Simulation summary

[r²SCAN] Sc4GeS2 [Cmcm], (130) surface (remark: on (130), with the saddle 0.29 eV below the gas): ΔE‡_diss from NH3(g) (r²SCAN) = 0.00 eV
[r²SCAN] Sc3SiTe2 [C2/m], (131) surface (remark: on (131), with the saddle 0.01 eV below the gas): ΔE‡_diss from NH3(g) (r²SCAN) = 0.00 eV
[r²SCAN] (111)-oriented orthorhombic AlAg2Sr2 surface [#43] (remark: on the SrAg side of (111), with the saddle 0.04 eV below the gas): ΔE‡_diss from NH3(g) (r²SCAN) = 0.00 eV
[r²SCAN] (010)-oriented orthorhombic Sn2Gd surface [#63] (remark: on the Gd side of (010), N next to Gd, H to Gd and Sn): ΔE‡_diss from NH3(g) (r²SCAN) = 0.34 eV, r2SCAN activation energy for dissociation of adsorbed NH3 = 1.26 eV, transition-state energy ETS for dissociative adsorption of NH3 (r²SCAN) = 0.343 eV
[r²SCAN] (10-10)-oriented hexagonal GaAuO2 surface [#194] (remark: on (10−10), with the saddle 0.17 eV below the gas): ΔE‡_diss from NH3(g) (r²SCAN) = 0.00 eV
[r²SCAN] (101)-oriented tetragonal In4La3Ge surface [#140] (remark: on (101), with the saddle 0.11 eV below the gas): ΔE‡_diss from NH3(g) (r²SCAN) = 0.00 eV
[r²SCAN] (110)-oriented cubic TiNi2Ge surface [#225] (remark: on (110), with the saddle 0.52 eV below the gas): ΔE‡_diss from NH3(g) (r²SCAN) = 0.00 eV
[r²SCAN] Co2CrAl [Fm-3m], (110) surface (remark: on (110), with the saddle 0.37 eV below the gas): ΔE‡_diss from NH3(g) (r²SCAN) = 0.00 eV
[r²SCAN] (001)-oriented tetragonal NbSc2N3 surface [#139] (remark: on (001), N next to Sc, H to N and Sc): ΔE‡_diss from NH3(g) (r²SCAN) = 0.09 eV, r2SCAN activation energy for dissociation of adsorbed NH3 = 0.75 eV, transition-state energy ETS for dissociative adsorption of NH3 (r²SCAN) = 0.095 eV
[r²SCAN] Zr5CrSb2 [I4/mcm], (100) surface (remark: on (100), with the saddle 0.60 eV below the gas): ΔE‡_diss from NH3(g) (r²SCAN) = 0.00 eV
[r²SCAN] (0001)-oriented hexagonal NbTiB4 surface [#191] (remark: on the Ti side of (0001), with the saddle 0.76 eV below the gas): ΔE‡_diss from NH3(g) (r²SCAN) = 0.00 eV
[r²SCAN] (120)-oriented tetragonal Sc20O19 surface [#87] (remark: on (120), with the saddle 0.41 eV below the gas): ΔE‡_diss from NH3(g) (r²SCAN) = 0.00 eV
[r²SCAN] (100)-oriented orthorhombic AlCoSc surface [#38] (remark: on the Sc side of (100), with the saddle 0.08 eV below the gas): ΔE‡_diss from NH3(g) (r²SCAN) = 0.00 eV
[r²SCAN] zincochromite (Cr2ZnO4), (111)-oriented surface (remark: on (111), with the saddle 1.69 eV below the gas): ΔE‡_diss from NH3(g) (r²SCAN) = 0.00 eV
[the study of a molecule's splitting in DFT (r2SCAN, on a path from the gas that only a learned potential relaxed)] (110)-oriented orthorhombic Mo2ZnO4 surface [#46] (remark: on (110)): ΔE‡_diss from NH3(g) (r²SCAN) = 0.00 eV
[r²SCAN] (010)-oriented orthorhombic InSc3S surface [#62] (remark: on the Sc side of (010), with the saddle 0.46 eV below the gas): ΔE‡_diss from NH3(g) (r²SCAN) = 0.00 eV
[r²SCAN] (111)-oriented cubic Ti8CN7 surface [#225] (remark: on the first side of (111), with the saddle 1.37 eV below the gas): ΔE‡_diss from NH3(g) (r²SCAN) = 0.00 eV
[r²SCAN] (11-20)-oriented hexagonal ZrO surface (remark: on the Zr side of (11−20), with the saddle 0.72 eV below the gas): ΔE‡_diss from NH3(g) (r²SCAN) = 0.00 eV
[r²SCAN] (001)-oriented tetragonal Ta2ZrN surface [#129] (remark: on (001), with the saddle 0.08 eV below the gas): ΔE‡_diss from NH3(g) (r²SCAN) = 0.00 eV
[r²SCAN] (0001)-oriented trigonal Sn2Ni2MgLa surface [#164] (remark: on (0001), with the saddle 0.28 eV below the gas): ΔE‡_diss from NH3(g) (r²SCAN) = 0.00 eV
[r²SCAN] Ca6Zn2O [P21/c], (10-4) surface (remark: on (10−4), with the saddle 0.05 eV below the gas): ΔE‡_diss from NH3(g) (r²SCAN) = 0.00 eV
[r²SCAN] alpha-Ti [P63/mmc], (0001) surface (remark: on (0001), with the saddle 0.60 eV below the gas): ΔE‡_diss from NH3(g) (r²SCAN) = 0.00 eV
[r²SCAN] (010)-oriented orthorhombic ZrB surface [#63] (remark: on (010), with the saddle 0.22 eV below the gas): ΔE‡_diss from NH3(g) (r²SCAN) = 0.00 eV
[r²SCAN] (001)-oriented orthorhombic Ce2BaO4 surface [#62] (remark: on (001), with the saddle 0.27 eV below the gas): ΔE‡_diss from NH3(g) (r²SCAN) = 0.00 eV